{"compound": "Pa₃Sb₄", "space_group": "I4̄3d", "method": "SevenNet-l3i5 (machine-learned potential)", "formation energy [eV per atom]": -0.5}